Calculated properties

Task: estimate the PBEsol result for Ta2W2MoRu5 [P2/m].
Answer: density of states within about 0.4 eV of the Fermi level 0.640 states/eV per atom

Task: estimate the r2SCAN result for the Pd_Au defect (site 2 of 5) in Au14InZn [P4/mmm] (1 in 28).
Answer: density of states within about 0.4 eV of the Fermi level 0.311 states/eV per atom

Task: estimate the WC result for the Cu_Au defect in AuBa2S3 [C2/m] (1 in 5).
Answer: density of states within about 0.4 eV of the Fermi level 0.099 states/eV per atom

Task: estimate the r2SCAN result for a neutral Pd vacancy in CaPtPdGa2 [I-4m2] (25-atom cell).
Answer: density of states within about 0.4 eV of the Fermi level 0.425 states/eV per atom